formula	symmetry	system	theory	remark	result
3R β-CuSCN	#160	Si_N center, in equilibrium with the phases into which the crystal would decompose	r²SCAN with HSE06 band edges	-	energy of formation for net charge +2 with the electron chemical potential at the VBM 5.86 eV; energy of formation for net charge +1 with the electron chemical potential at the VBM 5.62 eV; energy of formation for net charge 0 with the electron chemical potential at the VBM 6.12 eV; energy of formation for net charge -1 with the electron chemical potential at the VBM 7.53 eV
ordered inverse spinel MgGa2O4	#91	(100) slab, terminated by a half layer of Ga2O4, with MgGa3O4 beneath	r2SCAN	-	surface energy per unit area 1.88 J m-2
Cu2SiSe3	Cc	interstitial Si	r²SCAN with HSE06 band edges	further charges may be stable	unpaired electron number in the q = +2 state 0.00; unpaired electron number in the q = 0 state 0.00; unpaired electron number in the q = -1 state 1
Ag2SnTeS2	Imm2	(010) surface, ending in Ag over S	r²SCAN+rVV10	-	isotropic part of the surface stress tensor (positive for tension) -0.4 N/m